First-principles data

the Bi2ZnSc6 (10-10) surface (P-62m) (thickness t = 20.2 Å) was studied in DFT (r2SCAN), where its work function equals 3.39 eV.
Within DFT (r2SCAN), the (110) surface of VPd2Cu (P4/mmm) (9.6 Å film) is found to have a density of states within about 0.2 eV of the Fermi level of 0.780 states/eV per atom.
Within hybrid DFT (HSE06), the ZnAu2Ca2 (100) surface (P4/mbm) (thickness t = 3.7 Å) (remark: doubtful) is found to have a density of states within about 0.2 eV of the Fermi level of 0.297 states/eV per atom.
the SnInCu (100) surface (P4/nmm) (thickness t = 4.5 Å) was studied in DFT (PBEsol), where its surface energy equals 0.70 J/m².
Within hybrid DFT (HSE06), C substituting for O (4-fold site) in post-perovskite MgGeO3 (Cmcm) (1 in 30) is found to have a substitution energy of 8.50 eV.
Ag substituting for Na in juangodoyite Na2CuC2O6 (P21/c) (1 in 8) was studied in DFT (PBEsol), where its lattice constant a equals 5.646 Å, its lattice constant b equals 8.082 Å, its lattice constant c equals 6.175 Å, its mean distance from the doped site to its 6 nearest neighbours equals 2.503 Å and its change in volume per atom equals -0.081 %.
A substitutional B impurity at the C site (B_C) (next to 3 Mn and 3 Ti) in Ti3MnC2As2 (P3m1) (1 out of 8) was studied in DFT (PBEsol), where its density of states within about 0.4 eV of the Fermi level equals 0.469 states/eV per atom, its spin polarisation near the Fermi level equals 4.34 %, its net spin moment of the cell equals 4.871 μB and its largest spin moment on one atom equals 1.702 μB.
Bi4ScYbO8I2 (I4/mmm) was studied in MACE-MPA-0 (machine-learned potential), where its energy of formation equals -1.89 eV per atom.
Within HSE06+D3(BJ), a sheet of In2Ga2Se5Te (Cm) (2 layers) (remark: doubtful) is found to have an ionization potential of 6.20 eV.
Mo13W2 (P-1) was studied in DFT (r2SCAN), where its density of states within about 0.4 eV of the Fermi level equals 0.578 states/eV per atom.
the Cu4Pt5 (100) surface (I4/mmm) (thickness t = 16.1 Å) was studied in MS-B86bl, where its density of states within about 0.2 eV of the Fermi level equals 0.953 states/eV per atom.
A (10-11) film of Rb2HfCl6 (about 12 Å thick ({111} on the underlying cubic axes)) was studied in HSE12, where its electron affinity equals 2.12 eV.
V substituting for Si in orthorhombic SiSe2 (Ibam) (1 in 12) was studied in HSE06+D3, where its theoretical widest gap near the Fermi level equals 1.958 eV, its theoretical gap between filled and empty levels equals 1.958 eV, its net spin moment of the cell equals 1 μB and its largest spin moment on one atom equals 1.200 μB. Experimentally, undoped SiSe2 (phase not stated) has a band gap of 2.4 eV.
Within PBEsol+U, fluorite PuO2 (remark: doubtful) is found to have a density of states within about 0.4 eV of the Fermi level of 0.764 states/eV per atom and a spin polarisation near the Fermi level of 100 %.
Within DFT (r2SCAN), Si3CSn2 (Cm) is found to have a density of states within about 0.4 eV of the Fermi level of 0.071 states/eV per atom.
ordered In0.5Ga0.125Al0.375N (P3m1) was studied in DFT (r2SCAN), where its lattice constant a equals 3.326 Å and its lattice constant c equals 21.84 Å.
A substitutional Ti impurity at the Nb site (Ti_Nb) (next to 8 Nb) in RhNb3 (P4/mmm) (1 out of 24) was studied in r2SCAN+SOC, where its density of states within about 0.4 eV of the Fermi level equals 0.877 states/eV per atom.
the GaZnAg2Sc4 (11-20) surface (R-3m) (thickness t = 7.1 Å) was studied in r2SCAN+SOC, where its work function equals 3.90 eV.
AlPtW4MoTi (Pm) was studied in MACE-MPA-0 (machine-learned potential), where its bulk modulus equals 279 GPa.
A neutral vacant Ti site (Vac_Ti) in Pd4FeTi (Cmmm) (36 atoms per supercell) was studied in hybrid DFT (HSE06), where its density of states within about 0.4 eV of the Fermi level equals 0.390 states/eV per atom, its spin polarisation near the Fermi level equals -24.39 %, its net spin moment of the cell equals 20.26 μB and its largest spin moment on one atom equals 3.508 μB.
CoPSe (Pca2_1) was studied in hybrid DFT (HSE06), where its volume equals 14.4 Å³ per atom.
the InCuAuHf (110) surface (F-43m) (thickness t = 4.6 Å) was studied in mTASK, where its theoretical band gap equals 0.00 eV.
A neutral In vacancy (next to 5 Ag and 6 In) in NiAg3In6 (P3m1) (30-atom cell) was studied in DFT (PBEsol), where its density of states within about 0.4 eV of the Fermi level equals 0.337 states/eV per atom.
A substitutional Se impurity at the O site (Se_O) in Ti6O (P-31c) (1 out of 6) was studied in DFT (PBEsol), where its density of states within about 0.4 eV of the Fermi level equals 0.869 states/eV per atom.
Within DFT (r2SCAN), a neutral C interstitial (C_i) in NbZr4CN4 (Cm) (30 atoms per supercell) is found to have a largest shift of a host atom of 0.625 Å.
A substitutional Si impurity at the B site (Si_B) in GaBP2 (P-4m2) (12.5% Si doping) was studied in DFT (r2SCAN), where its lattice constant a equals 3.529 Å, its lattice constant c equals 5.139 Å, its mean distance from the doped site to its 4 nearest neighbours equals 2.279 Å and its change in volume per atom equals 2.295 %.
Within DFT-LDA, MnPd3PtZn3 (Pmmm) is found to have a theoretical band gap of 0.00 eV.
The (100) surface of Cd5S2Se3 (I-4m2) (4.2 Å film) was studied in SCAN+rVV10 (remark: doubtful: it includes the strain energy of another functional's geometry), where its surface energy equals 0.41 J/m².
the MoV10 (100) surface (C2/m) (thickness t = 15.9 Å) was studied in DFT (r2SCAN), where its work function equals 3.63 eV.
A substitutional Hg impurity at the Ga site (Hg_Ga) (site 4 of 6) in AlGa3N3As (Pm) (1 out of 12) was studied in MACE-MPA-0 (machine-learned potential), where its substitution energy equals 2.21 eV.
Within AM05, a substitutional S impurity at the As site (S_As) (site 1 of 2) in CaAsSe3 (P1) (1 out of 6) (remark: doubtful: it includes the strain energy of another functional's geometry) is found to have a substitution energy of 1.11 eV.
the KCNSe (010) surface (P2_1/c) (thickness t = 11.2 Å) was studied in DFT (r2SCAN) (remark: doubtful: the cell isn't fully relaxed), where its electron affinity equals 1.39 eV.